At the AM05 level, a neutral V_Pt center (site 1 of 3) in Ca2Pt4Zn3Ga (P-4m2, #115) (30-site supercell) shows a density of electronic states g(E) within roughly 0.4 eV on either side of the Fermi level of 0.345 states/eV per atom.
At the r2SCAN level, AgAlSiTe3Se (P1) shows an isotropic shear modulus μ (Hill approximation) of 18.28 GPa, a Young's modulus E in the Hill approximation of 46.20 GPa, a ΔE_mix vs. I-4 AgAlSiTe4 and I-4 AgAlSiSe4 of 10.16 meV atom⁻¹, a Poisson's ratio ν_H in the Hill approximation of 0.264, a speed of sound (longitudinal, polycrystalline) of 3.371 km/s and a v_t (polycrystal) of 1.910 km/s.
According to HSE06, K2AuBr5 (I4mm, #107) (remark: doubtful) has a CBM effective mass of 0.59 m₀.
At the PBEsol+DMFT level, a Pb_V center in vanadium nitride (I41md, #109) (1 of 18 replaced) shows a highest long-lived on-site d-electron moment in the paramagnetic (PM) phase of 0.295 μB and a maximum short-time (τ = 0) d-shell moment of 1.711 μB.
At the rVV10 level, an isolated sheet of W3S4Te2 (Cm, #8) (1L nanosheet) (remark: doubtful) shows a conduction band minimum below the vacuum level of 3.31 eV.
At the HSE03 level, LaPt4Au8 (I4/mmm, #139) shows a density of electronic states g(E) within roughly 0.4 eV on either side of the Fermi level of 0.334 states/eV per atom, an isotropic shear modulus μ (Hill approximation) of 38.91 GPa, a Young's modulus E in the Hill approximation of 107.0 GPa, an elastic stiffness c11 of 237.4 GPa, an elastic stiffness c12 of 93.64 GPa and an elastic stiffness c13 of 112.4 GPa.
At the LDA (VWN) level, Ti2WSi2 (P4/mbm, #127) shows a calculated energy gap of 0.00 eV.
According to r2SCAN+rVV10, a neutral V_P center in Sc4PS4 (I4/m, #87) (36-site supercell) has a density of electronic states g(E) within roughly 0.4 eV on either side of the Fermi level of 0.403 states/eV per atom.
At the PBEsol level, La6IrP2Se3 (P-1, #2) shows a density of electronic states g(E) within roughly 0.4 eV on either side of the Fermi level of 0.514 states/eV per atom.
According to PBEsol, a (010) slab of Ta5Sn (≈14-Å-thick layer, film plane {110} in the underlying cubic frame, outermost Ta exchanged for V) (remark: doubtful) has a nearest-neighbor distance averaged over all atoms of 2.710 angstrom, an out-of-plane distance between the outermost atoms of 10.98 angstrom and a substituent–host NN distance in the slab of 2.584 angstrom.
At the BEEF-vdW level, Hf2TaIr5 (Pbam, #55) (remark: doubtful: it includes the strain energy of another functional's geometry) shows a heat of formation of -0.81 eV/atom.
According to HSE06, MgZrCo2 (Fm-3m) has a density of electronic states g(E) within roughly 0.2 eV on either side of the Fermi level of 0.128 states/eV per atom.
According to HSE06, Al2SSe2 (Cm, #8) has a calculated energy gap of 3.29 eV.
At the PBEsol+DMFT level, a (100)-oriented FeCo3 surface (I4/mmm, #139) (slab thickness = 3.5 Å) shows a highest long-lived on-site d-electron moment in the paramagnetic (PM) phase of 2.620 μB and a maximum short-time (τ = 0) d-shell moment of 2.812 μB.
At the r2SCAN level, a (11-20)-oriented CuIrS2 surface (R-3m, #166) (slab thickness = 3.6 Å) shows an E_surf of 0.91 J/m2.
According to HSE06, a neutral Hf_i center in Cs2Li2HfSe4 (C222, #21) (36-site supercell) has a largest atomic shift in the host crystal of 3.099 angstrom.
At the r2SCAN level, BeLa3CrS7 (P63, #173) (remark: not the ground state) shows a lattice parameter a of 10.14 angstrom and a cell length c of 6.049 angstrom.
At the EAM (force field) level, Fe4CoNi11 (P4/mmm, #123) shows an elastic stiffness c44 of 115.2 GPa and a Poisson's ratio ν_H in the Hill approximation of 0.312.
According to PET-OMAD-S (machine-learned potential), a (111)-oriented Mg6Ga2N surface (Fm-3m, #225) (slab thickness = 19.8 Å) has an E_surf of 0.68 J/m2.
At the r2SCAN level, the (001) surface of Ta2NiGe (P21/m) (13.1 Å film) shows a density of electronic states g(E) within roughly 0.2 eV on either side of the Fermi level of 0.680 states/eV per atom.
According to LDA, a (10-10) slab of Sc2InN (with a thickness of about 14 Å, orientation given in the ordered crystal's own axes) has an E_vac − E_F of 3.32 eV.
According to r2SCAN, a neutral V_Zr center (site 2 of 2) in a sheet of HfZr2S3Se3 (27-site supercell) has a calculated widest band gap in the vicinity of the Fermi level of 1.661 eV and a calculated gap between the highest occupied and lowest unoccupied levels of 1.661 eV.
According to r2SCAN+rVV10, the (0001) surface of Fe3As (P63/mmc) (10.5 Å film) (remark: doubtful: it includes the strain energy of another functional's geometry) has an E_surf of 1.65 J/m2.
At the LDA level, the (11-20) surface of InGa2AlO6 (R-3) (5.2 Å film) shows a calculated direct band gap of 2.025 eV.